{"formula": "Zn3SeTe2", "sg": "Imm2", "xc": "Stillinger-Weber (force field)", "V/N [Å³/atom]": 26.4}
{"formula": "Hf3GeO8", "sg": "Immm", "xc": "PBEsol", "wavenumber of the lowest-lying optical phonon at the Brillouin zone centre (negative if imaginary) [cm^-1]": 46.87, "average ε∞": 4.829, "orientationally averaged refractive index in the long-wavelength limit": 2.197}
{"formula": "vanadium aluminum carbide MAX phase", "case": "-1% [11-20] uniaxial strain", "xc": "r2SCAN", "computed Eg [eV]": 0.00, "lab value": "unstrained V2AlC (MAX phase, P63/mmc): band gap 0 eV (a metal, no gap)"}
{"formula": "RuMo", "sg": "P2_1/m", "xc": "HSE06", "computed Eg [eV]": 0.00, "lab value": "Mo0.5Ru0.5 (alloy): band gap 0 eV (a metal, no gap)"}
{"formula": "MoCo", "sg": "P4/mmm", "case": "on the lattice of MoIr", "xc": "optB88-vdW", "wavenumber of the lowest-lying optical phonon at the Brillouin zone centre (negative if imaginary) [cm^-1]": 97.25}
{"formula": "Cs6AgAuO2", "sg": "P-6m2", "xc": "AM05", "ΔHf [eV/atom]": -0.78}
{"formula": "copper germanium telluride", "sg": "Imm2", "xc": "HSE06", "computed Eg [eV]": 0.00}
{"formula": "CoIrZrMg", "sg": "F-43m", "case": "biaxially strained by +3% in the (110) plane, cell otherwise fixed", "xc": "HSE06", "remark": "without LO-TO splitting", "highest-frequency Γ mode without LO–TO splitting [cm^-1]": 302}
{"formula": "Mn4SSeTe2", "sg": "R3m", "xc": "r2SCAN", "net magnetic moment μ [Bohr magnetons per atom]": 2.50}
{"formula": "AgAl7", "sg": "Pmmm", "xc": "HSE06", "ΔHf [eV/atom]": 0.01}
{"formula": "HfCdN2", "sg": "P3m1", "xc": "RPA@r2SCAN", "ΔHf [eV/atom]": -0.87}
{"formula": "Na2MgZrTe4", "sg": "P2/m", "xc": "DSH", "computed Eg [eV]": 0.91}